DFT results

crystal; space group; theory; P K-edge XLD [Mb]; BSE depth of the lowest-energy P K-edge XAS peak below the CBM [eV]
Ba₃P₄; Fdd2; BSE on r2SCAN; 0.23; -0.3